| compound | space group | system | functional | remark | result |
|---|---|---|---|---|---|
| CoAl2S4 | I41/amd, no. 141 | arsenic substitutional on sulfur, 1-in-16 replacement | DFT-PBEsol | not the ground state; doubtful: it relaxed to a cell whose proportions differ from the given one's by over 8% | total spin magnetic moment of the cell 10.22 μB; largest atomic spin magnetic moment 2.069 μB |
| K2RuO2F4 | C2/m | N substituting for O, 1 in 8 | r2SCAN+rVV10 | - | total spin magnetic moment of the cell 1 μB |